| Formula | Symmetry | Method | Absorption of a small sphere in water (400 to 700 nm) [μm²/μm³] | Absorption of a small sphere in water (700 to 1350 nm) [μm²/μm³] |
|---|---|---|---|---|
| Rh2NiAl | #123 | r²SCAN | 14 | 3.9 |
| Ce6Mg23Ge | #225 | r²SCAN | 16 | 4.5 |
| Ba2CuTe2F2 | #115 | r2SCAN+rVV10 | 4.8 | 5.9 |
| Ag6(BO4)(SO4) | I41/amd | r²SCAN | 6.6 | 4.5 |
| SrMg2AuGe | I4mm | r²SCAN | 16 | 7.8 |
| ScInAl | P-6m2 | r²SCAN | 12 | 5.1 |
| Mg2Ru2Ge | P4/mbm | r²SCAN | 18 | 4.0 |
| Sc2IrZn16 | R3m | r²SCAN | 13 | 4.6 |
| Ga5Al4 | #139 | r²SCAN | 1.7 | 0.56 |
| Pd6SnTeS | I4mm | r²SCAN | 22 | 4.2 |
| SrRhBi | #14 | r2SCAN+rVV10 | 20 | 5.8 |
| Y4PTe3 | #65 | r2SCAN+rVV10 | 17 | 14 |